Relaxed structures from a DFT study of interstitial H near the interface of HfSiO4 on Si(001)

They can include metastable forms and reference structures, such as a clean host or a free molecule. Learned potentials proposed many of the starting structures, and made any amorphous part.

A periodic cell (H5Hf19O88Si123, charge -1), relaxed in r2SCAN:
235
Lattice="10.8885 0 0 0 10.8885 0 -1.2979 0.0441 32.6726" pbc="T T T"
O 9.238 1.423 0.133
O 1.196 3.93 0.059
O 3.581 6.81 0.062
Si 0.241 5.217 0.449
Si 4.816 5.767 0.425
Si 5.615 10.238 0.434
Si 8.097 2.494 0.627
Si 7.422 8.644 0.616
Si 10.341 0.34 0.684
Si 2.272 2.878 0.744
Si 2.539 7.919 0.716
Si 9.318 4.175 1.728
Si 6.47 1.232 1.755
Si 6.441 6.866 1.786
Si 3.831 9.523 1.845
Si 3.836 4.146 1.897
Si 9.179 9.563 1.876
Si 1.032 1.406 2.039
Si 1.094 6.72 2.051
Si 5.182 2.679 3.144
Si 7.877 5.482 3.084
Si 10.549 8.166 3.216
Si 2.457 10.878 3.226
Si 7.844 0.02 3.272
Si 10.57 2.839 3.286
Si 5.112 8.144 3.274
Si 2.495 5.423 3.378
Si 6.552 4.079 4.496
Si 3.797 1.379 4.573
Si 9.212 1.417 4.598
Si 9.182 6.811 4.56
Si 1.07 9.517 4.567
Si 6.488 9.527 4.614
Si 1.071 4.096 4.681
Si 3.811 6.82 4.694
Si 10.6 0.023 5.916
Si 5.203 5.418 5.942
Si 5.136 0.019 5.958
Si 2.434 2.704 5.979
Si 7.867 2.763 5.954
Si 10.567 5.484 5.959
Si 2.413 8.19 5.987
Si 7.852 8.162 5.956
Si 1.064 1.349 7.331
Si 6.508 1.387 7.304
Si 3.808 4.084 7.307
Si 9.23 4.109 7.334
Si 1.042 6.831 7.324
Si 6.521 6.793 7.339
Si 9.235 9.543 7.28
Si 3.78 9.554 7.343
Si 2.428 5.459 8.648
Si 7.871 10.897 8.645
Si 2.42 0.012 8.714
Si -0.294 2.731 8.681
Si 5.161 2.738 8.679
Si 7.88 5.455 8.717
Si -0.308 8.197 8.67
Si 5.148 8.169 8.686
Si 3.813 1.383 10.043
Si 9.208 1.365 10.024
Si 1.085 4.103 10.029
Si 3.767 6.812 10.041
Si 6.531 9.536 10.038
Si 6.502 4.092 10.068
Si 9.239 6.843 10.053
Si 1.049 9.525 10.053
Si 7.846 2.703 11.416
Si 2.484 2.774 11.387
Si -0.282 5.47 11.383
Si 5.138 5.474 11.414
Si 2.415 8.168 11.418
Si 7.881 8.187 11.434
Si -0.329 10.888 11.377
Si 5.164 10.895 11.397
Si 1.091 1.375 12.633
Si 9.209 4.117 12.702
Si 6.489 1.34 12.823
Si 3.826 4.117 12.826
Si 1.06 6.807 12.796
Si 6.484 6.836 12.783
Si 3.816 9.525 12.752
Si 9.232 9.556 12.814
Si -0.242 2.75 13.94
Si 2.429 0.04 14.014
Si 7.843 5.444 14.097
Si 5.163 2.728 14.218
Si 2.458 5.491 14.179
Si -0.311 8.157 14.159
Si 5.191 8.247 14.191
Si 7.835 10.868 14.209
Si 9.317 1.429 15.31
Si 1.048 4.058 15.402
Si 1.132 9.568 15.413
Si 3.678 1.378 15.502
Si 9.064 6.901 15.467
Si 6.583 4.064 15.573
Si 3.852 6.853 15.552
Si 6.581 9.476 15.711
Si -0.522 5.33 16.551
Si -0.106 0.217 16.652
Si 8.351 2.971 16.778
Si 2.734 8.524 16.805
Si 4.922 10.775 16.806
Si 2.04 2.491 16.877
Si 5.133 5.382 16.855
Si 8.227 8.422 17.118
O 9.356 4.209 17.218
O 0.932 1.323 17.38
H 4.152 4.448 17.464
O 3.846 9.638 17.524
O 0.326 6.151 17.676
H 10.068 10.418 17.734
H 5.838 6.108 17.936
O 5.343 0.821 18.103
O 8.191 2.069 18.105
O 2.071 8.208 18.279
O 2.377 3.02 18.377
O 7.65 7.598 18.48
Hf 0.553 7.177 19.282
O 3.126 0.652 19.61
Si 4.759 1.007 19.591
O 9.892 8.562 19.81
Hf 3.174 9.419 19.842
O -0.34 0.471 19.864
Hf 8.81 1.739 19.95
Hf 1.486 2.099 19.938
O 9.781 5.892 19.999
O -0.15 3.265 20.134
O 4.125 7.74 20.115
O 5.061 2.455 20.22
O 4.292 5.055 20.239
O 7.486 0.398 20.302
O 1.903 6.269 20.323
Hf 8.209 7.295 20.331
O 1.254 9.25 20.317
O 8.291 3.648 20.464
Si -0.247 9.855 20.515
O 5.174 10.544 20.463
Si 9.688 4.398 20.713
Si 3.474 6.374 20.735
Si 4.2 3.624 20.989
O 2.664 3.163 21.08
O 7.567 8.991 21.266
Si 6.593 10.365 21.427
O 7.004 6.228 21.656
O 1.358 0.962 21.891
O 3.14 9.762 22.046
O 9.302 1.672 22.119
O -0.638 9.909 22.082
O 9.94 4.737 22.289
O 3.578 6.559 22.321
O 9.256 7.365 22.364
O 4.864 3.886 22.483
O 5.704 9.244 22.599
Si 2.639 0.296 22.702
O 6.884 0.559 22.653
O 3.814 1.348 22.915
Si 7.981 1.666 23.122
Si 9.627 6.033 23.222
Hf 7.312 8.004 23.177
Hf -0.206 0.415 23.306
Hf 6.514 5.054 23.299
Hf 4.091 8.197 23.3
O 7.269 3.094 23.373
O 5.702 6.964 23.89
O 2.041 7.994 24.015
O 8.217 5.872 24.053
O 1.831 10.903 24.098
Hf 4.574 2.675 24.174
O 0.01 6.175 24.191
O 8.866 0.995 24.357
O 7.815 9.125 24.663
Si 1.311 6.817 24.879
O 5.658 1.29 25.015
O -0.255 10.03 24.954
O 5.596 4.386 25.168
O 2.416 5.668 25.213
O 3.945 9.199 25.159
O 3.007 3.115 25.308
Hf 1.715 9.434 25.706
Hf 8.835 10.315 25.781
Si 2.516 4.382 26.192
O 0.937 7.68 26.199
Si 5.888 1.087 26.576
Si 4.506 9.256 26.681
O 7.425 0.669 26.92
O 9.816 1.174 26.95
O 1.057 4.258 26.922
O 5.636 8.154 27.056
O 5.041 10.717 27.079
Hf 5.694 4.413 27.192
O 1.195 10.625 27.215
O 5.607 2.484 27.304
O 3.571 4.6 27.438
O 8.967 9.173 27.401
O 3.146 9.086 27.526
O 7.614 4.705 27.724
Si 0.192 0.767 27.814
O 1.115 2.006 28.395
O 5.177 6.132 28.637
Si 5.787 7.64 28.612
Hf 8.393 1.086 28.671
Hf 0.587 4.086 28.768
O 9.557 3.2 28.881
Si 8.46 8.884 28.897
Si 8.633 4.592 28.974
O -0.936 5.604 29.046
O 7.372 7.669 28.987
O 3.522 0.836 29.059
O -0.604 0.289 29.179
O 5.234 3.794 29.549
O 7.826 10.257 29.467
Si 2.295 1.687 29.575
O 1.606 5.708 29.629
O 4.897 8.554 29.584
Hf 3.67 5.034 29.688
Hf 3.336 9.764 29.651
O 7.164 2.067 29.782
O -1.1 8.498 29.815
O 2.393 3.3 29.888
O 1.602 8.764 29.919
O 7.71 4.547 30.319
Si 6.537 3.393 30.425
Hf 0.165 7.006 30.389
O 1.559 0.663 30.607
Hf 0.182 10.091 30.735
O 3.964 5.382 31.579
O 3.835 10.248 31.554
O -0.96 6.086 31.712
H 6.549 8.284 31.92
O 6.107 3.187 31.961
O -1.054 10.781 32.041
O 0.389 8.414 32.051
H 1.68 2.218 32.327

A periodic cell (H5Hf19O88Si123, charge +1), relaxed in HSE06:
235
Lattice="10.8885 0 0 0 10.8885 0 -1.2979 0.0441 32.6726" pbc="T T T"
O 1.231 3.965 0.091
O 3.622 6.847 0.083
O 9.275 1.466 0.152
Si 4.845 5.795 0.44
Si 0.268 5.239 0.482
Si 5.648 10.273 0.467
Si 8.125 2.527 0.637
Si 7.458 8.691 0.641
Si 10.368 0.383 0.714
Si 2.571 7.943 0.732
Si 2.308 2.911 0.758
Si 9.35 4.206 1.742
Si 6.513 1.265 1.776
Si 6.481 6.901 1.789
Si 3.876 4.178 1.911
Si 3.866 9.552 1.861
Si 9.214 9.606 1.902
Si 1.073 1.444 2.056
Si 1.131 6.75 2.073
Si 7.924 5.529 3.089
Si 2.506 0.033 3.235
Si 5.234 2.723 3.153
Si 10.597 8.213 3.228
Si 7.89 0.064 3.292
Si 10.615 2.882 3.295
Si 5.162 8.18 3.278
Si 2.545 5.462 3.391
Si 6.607 4.125 4.496
Si 3.853 1.423 4.573
Si 9.267 1.463 4.606
Si 9.232 6.857 4.563
Si 1.124 9.564 4.573
Si 6.538 9.564 4.619
Si 1.12 4.138 4.686
Si 3.866 6.862 4.698
Si -0.224 0.078 5.917
Si 5.269 5.469 5.938
Si 5.195 0.065 5.953
Si 2.496 2.752 5.973
Si 7.928 2.816 5.951
Si 10.624 5.536 5.953
Si 2.474 8.24 5.983
Si 7.911 8.211 5.96
Si 1.136 1.402 7.329
Si 6.572 1.434 7.289
Si 3.873 4.137 7.29
Si 9.294 4.162 7.326
Si 6.584 6.84 7.34
Si 1.103 6.883 7.312
Si 3.844 9.603 7.335
Si 9.303 9.595 7.272
Si 7.946 0.067 8.626
Si 5.229 2.791 8.65
Si 2.501 5.519 8.623
Si 2.495 0.064 8.707
Si -0.213 2.8 8.666
Si 7.953 5.507 8.71
Si 5.214 8.225 8.677
Si -0.234 8.255 8.658
Si 3.891 1.446 10.019
Si 9.3 1.422 9.992
Si 6.57 4.135 10.04
Si 1.17 4.177 10.012
Si 3.829 6.868 10.024
Si 9.315 6.904 10.035
Si 1.129 9.577 10.045
Si 6.607 9.596 10.014
Si -0.238 0.069 11.357
Si 5.257 0.082 11.364
Si 2.565 2.838 11.359
Si 7.941 2.753 11.368
Si 5.202 5.517 11.372
Si -0.177 5.565 11.365
Si 2.49 8.224 11.418
Si 7.957 8.249 11.406
Si 1.187 1.443 12.614
Si 9.313 4.179 12.623
Si 6.55 6.88 12.72
Si 3.903 9.611 12.708
Si 6.615 1.387 12.784
Si 3.908 4.164 12.798
Si 1.141 6.888 12.833
Si 9.318 9.62 12.775
Si -0.181 2.806 13.885
Si 2.537 0.124 13.999
Si 7.926 5.479 13.995
Si 5.311 2.796 14.14
Si 5.234 8.275 14.113
Si 2.554 5.532 14.174
Si -0.229 8.3 14.185
Si 7.941 10.9 14.194
Si 9.387 1.518 15.278
Si 1.035 4.175 15.339
Si 3.974 1.346 15.409
Si 9.124 6.938 15.38
Si 6.682 4.149 15.513
Si 3.907 6.927 15.531
Si 1.237 9.723 15.455
Si 6.639 9.467 15.641
Si -0.488 5.436 16.513
O 3.221 2.211 16.604
Si -0.059 0.368 16.684
Si 8.43 3.072 16.733
Si 5.673 5.908 16.677
Si 2.794 8.585 16.818
Si 5.057 10.715 16.811
Si 7.378 7.551 16.878
Si 1.795 2.794 17.058
O 9.42 4.308 17.194
O 3.958 9.627 17.502
O 0.796 1.556 17.575
O 0.329 6.288 17.623
H 10.045 10.476 17.668
O 5.526 0.706 18.105
O 8.312 2.177 18.069
H 5.3 5.515 18.058
O 2.098 8.294 18.278
H 2.026 3.423 18.41
O 7.644 7.55 18.505
Hf 0.595 7.208 19.295
O 2.714 0.484 19.504
Si 5.766 0.997 19.656
O 9.844 8.575 19.806
O -0.348 0.408 19.926
Hf 8.928 1.888 19.922
Hf 3.153 9.479 19.863
O 9.831 5.935 20.023
O 7.3 0.788 20.084
Hf 1.444 1.82 20.104
O 5.2 2.424 20.14
O -0.134 3.243 20.153
O 4.342 5.002 20.224
O 1.949 6.174 20.188
O 4.115 7.728 20.153
Hf 8.206 7.308 20.378
O 1.223 9.095 20.393
O 8.353 3.729 20.451
O 5.201 10.555 20.537
Si -0.247 9.785 20.572
Si 9.766 4.443 20.724
Si 3.491 6.324 20.687
O 2.759 3.035 20.88
Si 4.28 3.532 20.911
O 7.462 9.029 21.326
O 7.003 6.229 21.645
Si 6.327 10.158 21.722
O 1.328 0.933 21.988
O 9.259 1.582 22.072
O 3.111 9.717 22.093
O -0.639 9.847 22.127
O 9.981 4.752 22.306
O 3.479 6.447 22.289
O 9.219 7.35 22.389
O 4.856 3.783 22.45
O 6.849 0.525 22.584
Si 2.619 0.227 22.788
O 5.586 9.158 22.786
O 3.772 1.291 22.969
Si 7.966 1.611 23.092
Si 9.595 6.016 23.248
O 7.313 3.06 23.302
Hf 6.475 4.957 23.282
Hf 7.274 7.882 23.267
Hf 3.936 8.033 23.347
Hf -0.249 0.329 23.389
O 5.627 6.847 23.869
O 8.156 5.862 24.034
O 1.943 7.92 24.036
Hf 4.5 2.66 24.207
O 1.783 10.832 24.156
O 8.815 0.92 24.331
O -0.09 6.15 24.285
O 7.77 9.066 24.686
Si 1.238 6.759 24.942
O 5.684 1.322 24.977
O -0.316 9.972 25.001
O 5.581 4.328 25.125
O 2.363 5.619 25.21
O 3.861 9.063 25.191
O 2.943 3.081 25.335
Hf 1.685 9.373 25.8
Hf 8.777 10.261 25.84
Si 2.474 4.354 26.221
O 0.915 7.619 26.267
Si 5.863 1.077 26.544
Si 4.459 9.229 26.696
O 7.373 0.62 26.935
O 9.76 1.123 26.961
O 1.028 4.249 26.953
O 4.959 10.724 26.963
O 5.609 8.167 27.092
Hf 5.671 4.397 27.212
O 1.12 10.59 27.244
O 5.581 2.469 27.274
O 3.559 4.59 27.427
O 8.921 9.121 27.433
O 3.101 9.097 27.546
O 7.586 4.699 27.723
Si 0.14 0.753 27.841
O 1.082 1.987 28.391
O 5.134 6.128 28.635
Si 5.746 7.635 28.645
Hf 8.345 1.073 28.697
Hf 0.554 4.071 28.798
O 9.522 3.188 28.871
Si 8.424 8.86 28.942
O 3.51 0.822 29.042
Si 8.611 4.583 28.973
O 7.327 7.659 29.029
O -0.955 5.585 29.062
O -0.65 0.302 29.212
O 5.229 3.801 29.533
O 7.795 10.242 29.483
Si 2.28 1.668 29.553
O 4.847 8.546 29.602
Hf 3.643 5.024 29.715
O 1.583 5.686 29.654
Hf 3.31 9.781 29.723
O 7.127 2.065 29.792
O -1.127 8.492 29.846
O 2.376 3.279 29.869
O 1.581 8.76 29.942
O 7.692 4.545 30.312
Si 6.52 3.399 30.433
Hf 0.156 7.006 30.415
O 1.567 0.626 30.58
Hf 0.155 10.083 30.757
O 3.96 5.383 31.589
O 3.855 10.283 31.59
O -0.955 6.098 31.741
H 6.592 8.345 31.944
O 6.114 3.205 31.973
O 0.4 8.42 32.072
O -1.033 10.803 32.078
H 1.7 2.255 32.326

A periodic cell (H5Hf19O88Si123, net moment 1 μB), relaxed in HSE06:
235
Lattice="10.8885 0 0 0 10.8885 0 -1.2979 0.0441 32.6726" pbc="T T T"
O 1.194 3.942 0.101
O 3.595 6.823 0.1
O 9.251 1.433 0.165
Si 4.824 5.777 0.449
Si 0.246 5.231 0.476
Si 5.622 10.251 0.465
Si 8.108 2.505 0.641
Si 10.351 0.35 0.711
Si 2.549 7.93 0.737
Si 7.426 8.661 0.651
Si 2.274 2.891 0.77
Si 9.325 4.187 1.747
Si 6.482 1.244 1.773
Si 6.448 6.877 1.809
Si 3.843 4.157 1.916
Si 3.841 9.532 1.871
Si 9.185 9.579 1.903
Si 1.04 1.417 2.066
Si 1.101 6.736 2.073
Si 7.886 5.495 3.101
Si 5.192 2.69 3.157
Si 10.556 8.18 3.234
Si 2.468 10.89 3.245
Si 7.852 0.035 3.291
Si 10.576 2.853 3.303
Si 5.123 8.153 3.293
Si 2.505 5.436 3.394
Si 6.561 4.09 4.506
Si 3.809 1.392 4.584
Si 9.221 1.432 4.612
Si 9.191 6.824 4.574
Si 1.079 9.529 4.58
Si 6.499 9.539 4.628
Si 1.08 4.109 4.693
Si 3.82 6.831 4.708
Si 10.611 0.037 5.922
Si 5.213 5.429 5.948
Si 5.146 0.03 5.965
Si 2.445 2.716 5.986
Si 7.875 2.776 5.961
Si 10.576 5.496 5.966
Si 2.422 8.202 5.994
Si 7.865 8.177 5.969
Si 1.074 1.361 7.334
Si 6.517 1.399 7.306
Si 3.819 4.096 7.31
Si 9.239 4.122 7.335
Si 1.052 6.842 7.327
Si 6.53 6.803 7.34
Si 3.79 9.565 7.344
Si 9.251 9.559 7.288
Si 7.882 0.025 8.644
Si 2.438 5.47 8.646
Si 2.43 0.023 8.711
Si -0.284 2.744 8.677
Si 5.171 2.749 8.676
Si 7.889 5.466 8.714
Si -0.292 8.209 8.671
Si 5.157 8.179 8.681
Si 3.821 1.394 10.034
Si 9.218 1.384 10.023
Si 1.096 4.112 10.021
Si 3.779 6.821 10.034
Si 9.249 6.854 10.041
Si 6.541 9.546 10.025
Si 6.511 4.103 10.062
Si 1.069 9.534 10.055
Si -0.315 0.015 11.365
Si 5.176 0.016 11.377
Si 7.854 2.72 11.412
Si 2.494 2.785 11.377
Si -0.273 5.481 11.365
Si 5.144 5.478 11.404
Si 2.437 8.174 11.416
Si 7.889 8.195 11.415
Si 1.103 1.387 12.619
Si 9.223 4.137 12.693
Si 3.84 9.539 12.743
Si 6.486 1.356 12.801
Si 3.833 4.125 12.818
Si 1.078 6.801 12.774
Si 6.495 6.843 12.763
Si 9.238 9.565 12.784
Si -0.23 2.766 13.918
Si 2.445 0.049 13.991
Si 7.824 5.441 14.086
Si -0.286 8.176 14.11
Si 5.167 2.733 14.205
Si 2.463 5.492 14.171
Si 5.195 8.226 14.178
Si 7.849 10.89 14.167
Si 9.313 1.453 15.271
Si 1.067 4.045 15.395
Si 9.144 6.857 15.409
Si 1.157 9.56 15.372
Si 3.676 1.389 15.485
Si 6.584 4.056 15.575
Si 3.85 6.852 15.552
Si 6.542 9.546 15.665
Si -0.13 0.188 16.564
Si -0.481 5.308 16.562
Si 8.362 2.97 16.775
Si 5.109 5.355 16.846
Si 2.738 8.533 16.805
Si 4.895 10.803 16.816
Si 2.013 2.445 16.859
Si 8.024 8.223 16.971
O 9.358 4.217 17.197
O 0.91 1.265 17.29
H 4.121 4.419 17.438
O 3.849 9.647 17.504
H 10.009 10.356 17.619
O 0.324 6.17 17.674
H 5.804 6.072 17.936
O 5.34 0.827 18.108
O 8.224 2.063 18.093
O 2.069 8.226 18.269
O 2.328 2.96 18.36
O 7.657 7.587 18.434
Hf 0.583 7.175 19.296
O 3.143 0.655 19.623
Si 4.772 1.012 19.605
O -0.321 0.46 19.832
O 9.909 8.569 19.765
Hf 3.187 9.428 19.88
Hf 8.83 1.734 19.952
Hf 1.512 2.114 19.995
O 9.798 5.895 19.996
O -0.128 3.269 20.148
O 4.144 7.747 20.075
O 5.076 2.462 20.22
O 4.335 5.065 20.249
O 7.499 0.401 20.298
O 1.946 6.268 20.31
Hf 8.228 7.296 20.342
O 1.263 9.225 20.327
O 8.318 3.648 20.445
Si -0.234 9.851 20.499
O 5.192 10.553 20.47
Si 9.704 4.401 20.712
Si 3.512 6.388 20.726
Si 4.239 3.638 21.003
O 2.7 3.193 21.09
O 7.578 8.991 21.249
Si 6.614 10.374 21.433
O 7.044 6.239 21.641
O 1.379 0.96 21.891
O 9.325 1.665 22.105
O 3.162 9.774 22.051
O -0.627 9.913 22.057
O 9.955 4.748 22.283
O 3.614 6.602 22.303
O 9.28 7.37 22.317
O 4.901 3.89 22.495
O 6.914 0.574 22.649
O 5.734 9.258 22.603
Si 2.655 0.304 22.715
O 3.814 1.366 22.932
Si 8.015 1.675 23.12
Si 9.654 6.053 23.2
Hf 7.341 8.014 23.179
Hf -0.194 0.399 23.31
Hf 6.552 5.047 23.321
Hf 4.127 8.209 23.328
O 7.336 3.116 23.363
O 5.736 6.973 23.881
O 8.247 5.918 24.035
O 2.084 7.999 24.031
O 1.836 10.902 24.096
Hf 4.56 2.697 24.199
O 0.036 6.21 24.158
O 8.9 1 24.349
O 7.855 9.133 24.652
Si 1.33 6.829 24.879
O 5.664 1.326 25.019
O -0.246 10.037 24.954
O 5.623 4.394 25.16
O 2.415 5.669 25.22
O 3.961 9.217 25.177
O 3.004 3.132 25.331
Hf 1.73 9.441 25.724
Hf 8.85 10.323 25.797
Si 2.517 4.398 26.215
O 0.942 7.69 26.191
Si 5.901 1.11 26.578
Si 4.51 9.285 26.703
O 7.431 0.679 26.918
O 1.068 4.272 26.947
O 9.816 1.177 26.965
O 5.63 8.181 27.079
O 5.043 10.749 27.078
Hf 5.706 4.435 27.21
O 1.186 10.643 27.21
O 5.628 2.508 27.302
O 3.585 4.621 27.445
O 8.968 9.184 27.414
O 3.143 9.123 27.533
O 7.62 4.726 27.739
Si 0.194 0.778 27.829
O 1.115 2.015 28.41
O 5.176 6.15 28.648
Si 5.781 7.66 28.631
Hf 8.396 1.099 28.68
Hf 0.588 4.096 28.788
O 9.557 3.212 28.885
Si 8.462 8.898 28.911
Si 8.637 4.6 28.988
O 7.365 7.695 29.002
O 3.522 0.846 29.082
O -0.931 5.606 29.071
O -0.601 0.304 29.193
O 7.836 10.272 29.475
Si 2.293 1.696 29.589
O 5.248 3.819 29.559
O 4.885 8.566 29.598
Hf 3.673 5.044 29.712
O 1.606 5.714 29.653
Hf 3.335 9.784 29.691
O 7.168 2.082 29.785
O -1.1 8.507 29.831
O 2.396 3.308 29.894
O 1.6 8.786 29.938
O 7.718 4.554 30.33
Si 6.547 3.403 30.436
Hf 0.163 7.014 30.411
O 1.563 0.67 30.618
Hf 0.177 10.101 30.753
O 3.961 5.389 31.601
O 3.842 10.263 31.588
O -0.949 6.096 31.742
O 6.125 3.192 31.971
H 6.555 8.303 31.956
O 0.405 8.421 32.067
O -1.042 10.786 32.076
H 1.669 2.236 32.343

A periodic cell (H5Hf19O88Si123, charge -1), relaxed in HSE06:
235
Lattice="10.8885 0 0 0 10.8885 0 -1.2979 0.0441 32.6726" pbc="T T T"
O 1.22 3.954 0.107
O 3.618 6.841 0.101
O 9.275 1.45 0.172
Si 4.841 5.786 0.431
Si 5.631 10.259 0.447
Si 0.261 5.236 0.479
Si 8.126 2.515 0.645
Si 7.447 8.681 0.644
Si 10.367 0.36 0.719
Si 2.558 7.939 0.726
Si 2.302 2.904 0.772
Si 6.5 1.253 1.77
Si 9.345 4.198 1.75
Si 6.471 6.89 1.793
Si 3.869 4.176 1.916
Si 3.854 9.545 1.86
Si 9.201 9.595 1.911
Si 1.065 1.431 2.063
Si 1.12 6.747 2.072
Si 7.913 5.518 3.097
Si 2.497 0.021 3.243
Si 5.223 2.712 3.156
Si 10.584 8.201 3.236
Si 7.873 0.056 3.296
Si 10.606 2.87 3.303
Si 5.148 8.172 3.28
Si 2.532 5.458 3.393
Si 6.593 4.115 4.505
Si 3.84 1.415 4.582
Si 9.251 1.453 4.614
Si 9.218 6.845 4.574
Si 1.109 9.553 4.581
Si 6.522 9.556 4.625
Si 1.11 4.132 4.691
Si 3.85 6.856 4.705
Si 10.647 0.065 5.928
Si 5.251 5.461 5.947
Si 5.178 0.056 5.965
Si 2.482 2.747 5.983
Si 7.911 2.805 5.963
Si 10.609 5.522 5.965
Si 2.457 8.23 5.995
Si 7.895 8.202 5.968
Si 1.117 1.397 7.336
Si 6.553 1.426 7.305
Si 3.86 4.129 7.306
Si 9.276 4.151 7.339
Si 6.566 6.834 7.348
Si 1.087 6.87 7.325
Si 3.824 9.596 7.348
Si 9.283 9.584 7.287
Si 7.922 0.054 8.644
Si 2.482 5.506 8.641
Si 2.477 0.065 8.716
Si -0.238 2.782 8.682
Si 5.214 2.785 8.673
Si 7.932 5.499 8.72
Si -0.255 8.24 8.672
Si 5.195 8.217 8.689
Si 3.874 1.439 10.042
Si 9.268 1.409 10.017
Si 1.149 4.155 10.025
Si 3.812 6.861 10.038
Si 1.103 9.582 10.046
Si 6.581 9.586 10.036
Si 6.559 4.131 10.064
Si 9.292 6.888 10.053
Si -0.274 0.049 11.378
Si 5.242 0.081 11.396
Si 7.918 2.746 11.405
Si 2.537 2.821 11.385
Si -0.205 5.532 11.376
Si 5.184 5.511 11.393
Si 2.472 8.24 11.408
Si 7.933 8.237 11.425
Si 1.149 1.417 12.633
Si 9.313 4.142 12.673
Si 6.534 6.873 12.75
Si 3.867 9.617 12.728
Si 6.585 1.395 12.835
Si 3.88 4.163 12.813
Si 1.113 6.9 12.789
Si 9.277 9.607 12.81
Si 2.47 0.092 14.03
Si -0.175 2.772 13.958
Si 7.903 5.444 14.015
Si 2.505 5.566 14.129
Si 5.213 8.293 14.125
Si 7.938 0.036 14.248
Si 5.23 2.77 14.195
Si -0.262 8.248 14.177
Si 1.12 4.131 15.344
Si 9.447 1.455 15.391
Si 9.133 6.869 15.399
Si 3.744 1.432 15.473
Si 6.662 4.11 15.532
Si 3.893 6.915 15.51
Si 1.172 9.657 15.46
Si 6.565 9.536 15.668
Si -0.462 5.333 16.539
H 3.821 4.148 16.631
Si 5.669 5.912 16.654
Si -0.074 0.202 16.848
Si 8.395 2.999 16.779
Si 2.711 3.152 16.756
Si 7.356 7.573 16.848
Si 2.754 8.542 16.804
Si 4.916 10.801 16.814
O 9.402 4.236 17.2
O 3.876 9.636 17.482
H 9.854 10.156 17.516
O 0.332 6.209 17.641
O 0.821 1.072 17.864
O 5.363 0.793 18.121
O 8.156 2.117 18.098
H 5.309 5.574 18.054
O 2.381 3.062 18.328
O 2.089 8.203 18.266
O 7.633 7.527 18.465
Hf 0.555 7.172 19.294
O 3.137 0.593 19.579
Si 4.76 0.956 19.609
Hf 1.408 1.975 19.68
O 9.85 8.479 19.814
O -0.574 0.351 19.91
Hf 3.138 9.392 19.885
Hf 8.725 1.718 19.963
O 9.784 5.842 19.978
O -0.211 3.17 20.079
O 4.103 7.704 20.094
O 5.046 2.406 20.228
O 4.241 5.002 20.236
O 7.361 0.405 20.309
O 1.887 6.261 20.332
Hf 8.195 7.231 20.336
O 1.183 9.215 20.286
O 8.268 3.648 20.491
Si -0.335 9.78 20.546
O 5.123 10.469 20.472
Si 9.7 4.341 20.689
Si 3.462 6.34 20.725
O 2.601 3.041 20.962
Si 4.102 3.549 20.956
O 7.532 8.945 21.245
Si 6.546 10.309 21.428
O 6.96 6.204 21.641
O 1.275 0.868 21.836
O 3.088 9.714 22.043
O 9.223 1.617 22.122
O -0.679 9.803 22.122
O 9.983 4.691 22.262
O 3.569 6.541 22.308
O 9.213 7.287 22.333
O 4.774 3.839 22.463
O 5.669 9.177 22.595
Si 2.558 0.261 22.664
O 6.845 0.464 22.681
O 3.737 1.298 22.915
Si 7.912 1.602 23.131
Si 9.602 5.962 23.196
Hf 7.279 7.948 23.166
Hf -0.26 0.373 23.274
Hf 6.455 4.995 23.262
Hf 4.059 8.154 23.32
O 7.174 3.021 23.351
O 5.677 6.914 23.888
O 8.183 5.776 24
O 2.004 7.957 24.015
Hf 4.512 2.631 24.146
O 1.766 10.868 24.069
O -0.043 6.154 24.193
O 8.814 0.955 24.362
O 7.813 9.044 24.661
Si 1.262 6.79 24.879
O 5.607 1.275 25.021
O -0.299 10.016 24.958
O 5.563 4.351 25.146
O 2.368 5.646 25.219
O 3.886 9.166 25.185
O 2.974 3.1 25.308
Hf 1.651 9.421 25.684
Hf 8.789 10.273 25.775
Si 2.492 4.362 26.193
O 0.89 7.664 26.189
Si 5.852 1.07 26.575
Si 4.45 9.249 26.703
O 7.38 0.623 26.921
O 1.045 4.234 26.938
O 9.771 1.15 26.962
O 5.589 8.158 27.078
O 4.983 10.716 27.078
Hf 5.677 4.396 27.162
O 1.162 10.627 27.193
O 5.613 2.472 27.308
O 3.561 4.583 27.43
O 8.939 9.161 27.418
O 3.109 9.081 27.568
O 7.592 4.704 27.712
Si 0.158 0.75 27.812
O 1.077 1.986 28.408
O 5.152 6.114 28.632
Si 5.751 7.627 28.623
Hf 8.36 1.064 28.664
Hf 0.561 4.072 28.775
O 9.531 3.197 28.865
Si 8.431 8.872 28.91
Si 8.61 4.585 28.959
O 7.335 7.667 28.995
O 3.482 0.816 29.081
O -0.956 5.592 29.056
O -0.631 0.272 29.182
O 7.806 10.244 29.483
Si 2.256 1.67 29.584
O 5.216 3.779 29.578
O 1.583 5.692 29.643
O 4.862 8.521 29.611
Hf 3.657 5.013 29.692
Hf 3.316 9.748 29.672
O 7.158 2.06 29.793
O -1.13 8.484 29.832
O 2.365 3.284 29.882
O 1.573 8.766 29.934
O 7.694 4.544 30.305
Si 6.534 3.386 30.43
Hf 0.145 6.997 30.392
O 1.524 0.66 30.628
Hf 0.152 10.084 30.744
O 3.95 5.386 31.583
O 3.84 10.258 31.576
O -0.957 6.088 31.739
O 6.138 3.196 31.978
H 6.59 8.328 31.953
O 0.398 8.409 32.063
O -1.045 10.774 32.083
H 1.7 2.25 32.345
